Calculated properties

1. monoclinic ZrO2 [P21/c], Nb on Zr's site next to interstitial O, charge 0, spin 1/2, about C1 symmetry, nucleus: Zr with 8 O at 2.07 to 2.36 Å, 2.12 Å from the atom with the most spin: PBEsol on HSE06 geometries (remark: this charge is never the stable one; the isotropic part lacks core polarization) anisotropic component (A∥ − A$_{iso}$)/2 of the ⁹¹Zr hyperfine tensor 0.32 MHz